First-principles data

crystal; symmetry; system; functional; remark; result
CH2CH2I adsorbed on Ir(111) precovered with 3.1 acac per nm²; -; 1.61 nm² cell, acac: acetylacetonate; RPBE//rev-vdW-DF2; "the same calculation in rev-vdW-DF2 missed its lab check on clean surfaces; the layer rearranges into a higher form than its reference, and a lower one may exist; an adsorbed state may be short-lived; the layer has a lower arrangement that the search missed; the search may have missed a lower arrangement of the layer; the clean surface's cell may differ in width"; change in E_ads with respect to the pristine surface (positive = less strongly bound) 1.28 eV
an O vacancy near the interface of amorphous Al2O3 on amorphous SiO2; -; 5.2 Å into the amorphous Al2O3 from interface 1, total charge +2, reaction: H in the O vacancy + H on a nearby anion → the vacancy + H2; HISS; "one path at one site in one model; an end point may not be fully relaxed; may include a change elsewhere in the stack; not checked against measurements"; activation energy of the forward reaction 0.57 eV
SrF2(s); Fm-3m; etch reaction SrF2(s) + PMe3(g) → SrF2(PMe3)(g); ωB97M-V//r2SCAN+rVV10; only r2SCAN+rVV10 has a lab check's verdict; overall reaction energy, normalized per atom removed 3.89 eV
Ca-substituted polar orthorhombic HfO2 with Ca on 6.25% of cation sites and 3.12% of the O sites vacant to compensate it; -; (001) film at +2% biaxial strain, one quasi-random Hf30Ca2O62 cell, uniform polarization reversal through the tetragonal structure; r2SCAN+rVV10; not checked against measurements; "polarisation switching barrier 52.0 meV per formula unit; energy difference between the reversed and initial states at fixed dopant positions 33.9 meV per formula unit; ½ΔP on switching, c-axis component 38.0 μC/cm²"
SiHCl2 adsorbed on Si-terminated Mo3Si(110) precovered with 8.9 Cl per nm²; -; 1.35 nm² cell; r2SCAN+rVV10//rev-vdW-DF2; "the same calculation in rev-vdW-DF2 missed its lab check on clean surfaces; the layer rearranges into a higher form than its reference, and a lower one may exist"; "ΔE_f (vs. HCl(g), SiH4(g), H2(g)) -0.87 eV; change in E_ads with respect to the pristine surface (positive = less strongly bound) 2.03 eV"
zinc-blende GaAs; F-43m; (B_Ga–O_As) defect complex, charge +1, Cs symmetry, atom: the defect's O, with 1 B and 1 Ga as neighbours; DFT-r2SCAN; the structure may be metastable in r2SCAN; "largest eigenvalue of the on-site force-constant matrix (all other atoms held fixed) 43.0 eV/Å²; intermediate principal value of the onsite force-constant tensor Φ_ii (all other atoms clamped) 6.18 eV/Å²; smallest eigenvalue of the on-site force-constant matrix with all other atoms held fixed 3.79 eV/Å²"
Re3 cluster adsorbed on clean MgO(100); -; lowest heaped or upright form; r2SCAN+rVV10; -; "minimum Re-Re interatomic distance in the cluster 2.27 Å; nearest-neighbour distance to surface O 2.06 Å; Bader net charge on the supported cluster (positive = electron-deficient) -0.30 e; net spin magnetisation of the cluster by Hirshfeld partitioning 0.7 μB; metal–support adhesion energy of the whole cluster, with the free cluster held in its adsorbed shape (positive if bound) 3.73 eV"
amorphous In-Ga oxide (In:Ga = 2:1); -; "In atom (bonded to 6 O; 3.44 Å from the defect) at interstitial H (charge +1; as a hydroxyl; nearest metals In at 2.5 Å, In at 2.6 Å, Ga at 2.6 Å, In at 3.0 Å and In at 3.3 Å)"; HSE06 on r2SCAN geometries; "such values missed their lab check, which had only other elements; a learned potential made the glass"; ¹¹⁵In quadrupole coupling C_Q (eQV_zz/h) -409 MHz
gas-phase dissociative ionization e⁻ + Mg(NHMe)(NEtMe) → Mg(NEtMe) + NHMe⁺ (rearranged) + 2 e⁻; -; -; PBE0-D3(BJ)//ωB97X-D3(BJ); not checked against measurements; thermochemical threshold E_th(0 K) 9.06 eV
Si(100)-(2×1), with one NH2 and one H on each dimer, and every NH2 on the same side of the row; -; "band of the bend of NH bonded to Hf and Si (mixed with the N-C stretch of CH3 bonded to N; 2 modes per cell) at the reacting site after the step N-H* + Hf(NEtMe)4 → N-Hf(NEtMe)3* + HNEtMe, 1.2 nm² cell"; r2SCAN+rVV10; "not checked against measurements; the product may have lower forms"; per-cell infrared absorption intensity for light polarized normal to the surface 55 km/mol
adsorbate-free Mo (110) facet; -; "C atom (bonded to 3 H and C; one of 6 alike) of intact adsorbed 2,2,6,6-tetramethyl-3,5-heptanedione (enol), coverage 0.65 per nm²"; r2SCAN ΔSCF on r2SCAN+rVV10 geometries; not checked against measurements; "core-level C 1s binding-energy shift (relative to C bonded to 3 H and C in gaseous Hthd, a mean over 6 such atoms, after adding the adsorbate-free surface's work function) -0.84 eV; initial-state part of the C 1s shift (relative to C bonded to 3 H and C in gaseous Hthd, a mean over 6 such atoms, after adding the adsorbate-free surface's work function) 1.16 eV; final-state (screening) part of the C 1s shift (relative to C bonded to 3 H and C in gaseous Hthd, a mean over 6 such atoms, after adding the adsorbate-free surface's work function) -2.00 eV"
HfO2(-111) (monoclinic, fluorinated surface, 18.3 F/nm²); -; "reaction Hf* + 4 F* + 2 SiH4(g) → Hf vacancy + HfH2F2(g) + 2 SiH3F(g) at a top Hf atom (originally bonded to 6 F; already out on the surface, 6.3 Å from its lattice site), in a rebuilt form of the surface, 1.31 nm² cell"; RPBE//r2SCAN+rVV10; "r2SCAN+rVV10 missed its lab check on which materials etch; the surface has many rebuilt forms, and lower ones may exist; the surface is metastable, as it has a lower form"; overall reaction energy, normalized per atom removed 3.12 eV